Computed values

Q: What does PBEsol on HSE06 geometries give for the mean line of the regular C atoms inside the 4H-SiC in a stack of SiO₂/4H-SiC (polar faces) (remark: one small model of the interface)?
A: The standard deviation over atoms of the initial-state C 1s shift is 0.10 eV.

Task: estimate the DFT-r2SCAN result for an H atom (of a hydroxyl; nearest O at 0.983 and 1.77 Å; its O has Zn at 1.96 Å (which has 4 O), In at 2.17 Å (6 O)) at interstitial H (charge +1; as a hydroxyl; nearest metals Zn at 2.3 Å, Ga at 2.4 Å, In at 2.5 Å, In at 2.8 Å and Zn at 3.0 Å) in non-crystalline InGaZnO₄ formed by cooling at 3 kelvin per picosecond (remark: such values missed their lab check, which had only other elements; a learned potential made the glass; includes a lasting rearrangement of the glass).
Answer: quadrupole coupling C_Q of ²H 0.233 MHz and field-gradient asymmetry η 0.06

Q: What does PBEsol on rescaled r2SCAN geometries give for a substrate-free layer, 2.34 nm thick, parallel to the (110) plane of cubic tantalum [Im3̄m] (10-layer slab at 300 K, current in the [11̄1̄] direction) (remark: not checked against measurements)?
A: The ballistic conductance per width is 43.1 G₀/nm, the ballistic conductance per cross-sectional area is 1.44 ×10¹⁵ S/m², the ratio to the bulk's ballistic conductance per area is 0.798 and the ratio to the bulk's conductivity (at the same constant relaxation time) is 0.638.

Task: estimate the PBE0-D3(BJ)//ωB97X-D3(BJ) result for dissociative electron ionisation of an isolated TaCl₅(AsH₃) molecule giving neutral TaCl₄(AsH₃), Cl⁺ and 2 outgoing electrons (remark: not checked against measurements).
Answer: thermochemical threshold energy at 0 K 16.64 eV